r²SCAN molecular dynamics run on clean Pt(111) surface, one impact of a neutral 4 eV Xe atom, incident axis tilted 45° from the surface normal, two top-layer Pt atoms 1.17 and 1.94 Å off axis, slab T = 0 K, depth from the top host atom (+ below, − above) (remark: one trajectory, not a mean) finished: slab KE at t = 149.3 fs = 0.48 eV, slab KE at t = 179.3 fs = 0.87 eV, slab KE at t = 215.3 fs = 0.60 eV, slab KE at t = 251.3 fs = 0.52 eV, slab KE at t = 323.3 fs = 0.78 eV, slab KE at t = 359.3 fs = 0.91 eV
r²SCAN molecular dynamics run on graphite(0001), one impact of a neutral 5 eV Ar atom, incident at 60° from the normal, on a line that passes 1.38 Å from C at the top and 1.31 Å from C at the top, slab at 0 K, depths below the host's highest atom, negative above it (remark: the total energy wasn't well conserved; one trajectory, not a mean) finished: slab KE at t = 88.4 fs = 0.53 eV, slab KE at t = 119.6 fs = 0.57 eV, slab KE at t = 135.2 fs = 0.46 eV, slab KE at t = 150.7 fs = 0.51 eV, slab KE at t = 181.9 fs = 0.83 eV, slab KE at t = 223.5 fs = 0.95 eV
r²SCAN molecular dynamics run on fluorinated monoclinic HfO2(-111) at a coverage of 18.3 F nm⁻², one impact of a neutral 15 eV Ar atom, incident along the normal, aimed at a point 0.1 Å from the middle of the widest gap between the top atoms, on a line that passes 1.73 Å from F 1.0 Å above the top and 1.85 Å from F 0.3 Å above the top, slab at 0 K, depths below the host's highest atom, negative above it (remark: the total energy wasn't well conserved; one trajectory, not a mean) finished: slab KE at t = 51.5 fs = 5.13 eV, slab KE at t = 64.5 fs = 5.34 eV, slab KE at t = 77.5 fs = 4.04 eV, slab KE at t = 90.4 fs = 4.26 eV, slab KE at t = 103.3 fs = 3.52 eV, slab KE at t = 144.5 fs = 4.66 eV
r²SCAN molecular dynamics run on bare W(110), one impact of a neutral 35 eV Ar atom, incident along the normal, on a line that passes 0.87 Å from W at the top and 0.84 Å from W 2.1 Å below the top, slab at 0 K, depths below the host's highest atom, negative above it (remark: one trajectory, not a mean) finished: slab KE at t = 1 fs = 0.00 eV, slab KE at t = 6 fs = 0.00 eV, slab KE at t = 11 fs = 0.00 eV, slab KE at t = 16 fs = 0.00 eV, slab KE at t = 21.3 fs = 0.08 eV, slab KE at t = 26.4 fs = 2.52 eV
r²SCAN molecular dynamics run on initially bare Si(100), with buckled dimers (p(2×2)), after adding 13.5 F per nm², one impact of a neutral 50 eV Ar atom, incident at 75° from the normal, on a line that passes 1.42 Å from F 0.9 Å above the top and 1.69 Å from F 0.3 Å above the top, slab at 0 K, depths below the host's highest atom, negative above it (remark: one trajectory, not a mean) finished: slab KE at t = 0.8 fs = 0.00 eV, slab KE at t = 5 fs = 0.00 eV, slab KE at t = 9.2 fs = 0.00 eV, slab KE at t = 13.4 fs = 0.00 eV, slab KE at t = 17.6 fs = 0.02 eV, slab KE at t = 21.8 fs = 0.11 eV
r²SCAN molecular dynamics run on 1L-MoS2, one impact of a neutral 25 eV Ar atom, normal incidence, impact parameters 1.44 and 1.89 Å to two top-layer S atoms, slab at 0 K, depth measured from the topmost host atom, positive inward (remark: one trajectory, not a mean) finished: slab KE at t = 77.1 fs = 5.60 eV, slab KE at t = 155 fs = 7.98 eV, slab KE at t = 187.5 fs = 6.78 eV, slab KE at t = 199.2 fs = 8.09 eV, slab KE at t = 221.5 fs = 7.39 eV, slab KE at t = 261.7 fs = 7.27 eV
r²SCAN molecular dynamics run on non-crystalline SiO2 having 1.4 free OH groups per nm² of surface, one impact of a neutral 5 eV H atom, incident along the normal, aimed at a point 0.1 Å from the highest Si atom, on a line that passes 1.28 Å from O at the top and 1.96 Å from H 0.1 Å above the top, slab at 0 K, depths below the host's highest atom, negative above it (remark: one trajectory, not a mean; a learned potential made the glass) finished: slab KE at t = 13 fs = 0.42 eV, slab KE at t = 15.2 fs = 0.30 eV, slab KE at t = 17.3 fs = 0.21 eV, slab KE at t = 57.9 fs = 0.27 eV
r²SCAN molecular dynamics run on rearranged form of amorphous Si3N4 with NH2 and NH, one impact of a neutral 15 eV Ar atom, incident along the normal, on a line that passes 1.12 Å from N 4.2 Å below the top and 0.41 Å from Si 5.2 Å below the top, slab at 0 K, depths below the host's highest atom, negative above it (remark: the total energy wasn't well conserved; one trajectory, not a mean; a learned potential made the glass) finished: slab KE at t = 47.8 fs = 0.98 eV, slab KE at t = 50.8 fs = 1.83 eV, slab KE at t = 95.8 fs = 4.31 eV, slab KE at t = 157.3 fs = 4.32 eV, slab KE at t = 194.8 fs = 3.77 eV, slab KE at t = 245.8 fs = 3.71 eV